DFT results

| formula | space group | system | theory | density of states within about 0.2 eV of the Fermi level [states/eV per atom] |
|---|---|---|---|---|
| MoPt₈ | I4/mmm | - | r²SCAN | 0.960 |
| TiNb₂ | Fd3̄m | in the TiW₂ lattice | TPSS | 1.884 |